Simulation summary

Formula; Case; Theory; Remark; Result
reaction Rh(acac)(CO)2* → Rh(CH3C(O)CHC(CH2)O)(CO)2* + H* on Rh(111) precovered with 3.8 NH per nm²; 1.57 nm² cell, acac: acetylacetonate; harmonic transition-state theory on optB88-vdW//rev-vdW-DF2; "the same calculation in rev-vdW-DF2 missed its lab check on clean surfaces' barriers; may be too fast, as any rise to the separated fragments isn't counted"; "log10 of the forward rate coefficient in s⁻¹ at 200 °C 8.4; log10 of the forward rate coefficient in s⁻¹ at 300 °C 9.1; log10 of the forward rate coefficient in s⁻¹ at 400 °C 9.6; log10 of the reactive uptake coefficient at 300 °C, excluding site blocking by the layer 0.0"
bond-breaking step that turns adsorbed CH2CH into adsorbed C2H2 plus hydrogen adatom on Ni/Si-terminated NiSi(111); -; harmonic transition-state theory on rev-vdW-DF2; this method missed its lab check on barriers; "log10 of the forward rate coefficient in s⁻¹ at 200 °C 0.7; log10 of the forward rate coefficient in s⁻¹ at 300 °C 2.9; log10 of the forward rate coefficient in s⁻¹ at 400 °C 4.5; log10 of the reverse reaction rate per site in s⁻¹ at unit coverages and 300 °C 3.9"
SiClOCH3* → SiOCH3* + Cl* on the Si-terminated TaSi2(10-12) surface; -; harmonic transition-state theory on optB88-vdW//rev-vdW-DF2; the same calculation in rev-vdW-DF2 missed its lab check on barriers; "log10 of the forward rate coefficient in s⁻¹ at 200 °C 9.2; log10 of the forward rate coefficient in s⁻¹ at 300 °C 10.0; log10 of the forward rate coefficient in s⁻¹ at 400 °C 10.5; log10 of the reverse reaction rate per site in s⁻¹ at unit coverages and 300 °C 6.1"
reaction SiCH3* + H* → CH4* + Si* on Si-terminated MnP-type RhSi(011) (axes b < a < c); -; harmonic transition-state theory on optB88-vdW//rev-vdW-DF2; the same calculation in rev-vdW-DF2 missed its lab check on barriers; "log₁₀(k1/s⁻¹), forward step, per site with θ = 1 for each adsorbed reactant, T = 200 °C -6.2; log₁₀(k1/s⁻¹), forward step, per site with θ = 1 for each adsorbed reactant, T = 300 °C -2.9; log₁₀(k1/s⁻¹), forward step, per site with θ = 1 for each adsorbed reactant, T = 400 °C -0.5; log10 of the reverse reaction rate per site in s⁻¹ at unit coverages and 300 °C -4.1"
reaction SiH4* → SiH3* + H* on Si-terminated ZrSi2(021) (axes c < a < b); -; harmonic transition-state theory on r2SCAN+rVV10//rev-vdW-DF2; "the same calculation in rev-vdW-DF2 missed its lab check on barriers; DFT didn't follow the whole path"; "log10 of the forward rate coefficient in s⁻¹ at 200 °C 10.1; log10 of the forward rate coefficient in s⁻¹ at 300 °C 10.4; log10 of the forward rate coefficient in s⁻¹ at 400 °C 10.6; log10 of the reverse reaction rate per site in s⁻¹ at unit coverages and 300 °C -2.3; reactive sticking coefficient at 300 °C (log10) -1.7"
the reaction SiH2CH3* → SiHCH3* + H* on Si-terminated tetragonal MoSi2(112); -; harmonic transition-state theory on optB88-vdW//rev-vdW-DF2; "the same calculation in rev-vdW-DF2 missed its lab check on barriers; the saddle has no imaginary mode on a rigid slab"; "log10 of the forward rate coefficient in s⁻¹ at 200 °C 7.6; log10 of the forward rate coefficient in s⁻¹ at 300 °C 8.2; log10 of the forward rate coefficient in s⁻¹ at 400 °C 8.7; log10 of the reverse reaction rate per site in s⁻¹ at unit coverages and 300 °C 6.7"
the reaction CCCHCHCHCC* → CCCHCCHCC* + H* on Ru(10-15); -; harmonic transition-state theory on optB88-vdW//rev-vdW-DF2; the same calculation in rev-vdW-DF2 missed its lab check on barriers; "log10 of the forward rate coefficient in s⁻¹ at 200 °C -0.4; log10 of the forward rate coefficient in s⁻¹ at 300 °C 2.0; log10 of the forward rate coefficient in s⁻¹ at 400 °C 3.6; log10 of the reverse reaction rate per site in s⁻¹ at unit coverages and 300 °C 0.8"
*Al(CH3CH(CH2)CH3)3F + *RhF5 → *Al(CH3CH(CH2)CH3)2F + *Rh(CH3CH(CH2)CH3)F5 over RhAl(110) (Al/Rh-terminated); -; harmonic transition-state theory on r2SCAN+rVV10//rev-vdW-DF2; "the same calculation in rev-vdW-DF2 missed its lab check on barriers; a lower path, on which other bonds change too, may exist; only an estimate, as no saddle converged; a reactant or product has no intact minimum"; "log₁₀(k1/s⁻¹), forward step, per site with θ = 1 for each adsorbed reactant, T = 200 °C -8.7; log₁₀(k1/s⁻¹), forward step, per site with θ = 1 for each adsorbed reactant, T = 300 °C -5.2; log₁₀(k1/s⁻¹), forward step, per site with θ = 1 for each adsorbed reactant, T = 400 °C -2.7"